Calculated properties

At the DFT (PBEsol) level, a neutral vacant Ta site in tetragonal ordered Ta0.125Nb0.875 in #139 (Ta-rich environment, 32 atoms per supercell) shows a defect formation enthalpy ΔHf of 2.95 eV. According to BEEF-vdW, a neutral vacant Pt site in orthorhombic Cu3Pd4Pt in #51 (32-atom cell, μi = μi(pure element)) (remark: doubtful: it includes the strain energy of another functional's geometry) has a defect formation enthalpy ΔHf of 0.87 eV.